Calculated properties

Calculations on an arsenic-on-manganese substitution (As$_\text{Mn}$) in Heusler MnCo$_2$Si (substituted fraction x = 1/8) with r2SCAN yield a DOS within ~0.4 eV of E$_F$ of 0.269 states/eV per atom, a spin polarisation near the Fermi level of 84.10 %, a total spin moment m$_s$ of the cell of 38 μ_B and a largest local magnetic moment (spin contribution) of 3.252 μ_B.
Calculations on Co$_2$Pt$_3$NiCu$_2$ [P-1] with HSE12 yield a DOS within ~0.4 eV of E$_F$ of 0.254 states/eV per atom, a spin polarisation near the Fermi level of -15.17 % and a largest local magnetic moment (spin contribution) of 2.260 μ_B.
Calculations on a gold-on-cobalt substitution (Au$_\text{Co}$) in NpCo$_2$ [Fd-3m] (substituted fraction x = 1/16) with PBEsol yield a DOS within ~0.4 eV of E$_F$ of 2.088 states/eV per atom and a largest local magnetic moment (spin contribution) of 2.552 μ_B.
With r2SCAN+SOC, we obtain for a neutral Ge-on-Te antisite (site 2 of 2) in Sc8Ge3BiTe4 [R-3m] (32-atom cell) a DOS within ~0.4 eV of E$_F$ of 0.205 states/eV per atom.
With HSE06, we obtain for La6In2N [Fm-3m] a DOS within ~0.4 eV of E$_F$ of 0.699 states/eV per atom.
With r2SCAN, we obtain for Pt$_7$Ni$_2$ [P-31m] a DOS within ~0.4 eV of E$_F$ of 0.904 states/eV per atom, a spin polarisation near the Fermi level of -28.24 % and a largest local magnetic moment (spin contribution) of 1.236 μ_B.
With PBEsol, we obtain for RuRh [P-3m1] a DOS within ~0.4 eV of E$_F$ of 1.161 states/eV per atom.
Calculations on a silver-on-lead substitution (Ag$_\text{Pb}$) (11-fold site) in Ba$_3$Pb$_5$ [Cmcm] (substituted fraction x = 1/20) with HSE06 yield a DOS within ~0.4 eV of E$_F$ of 0.456 states/eV per atom.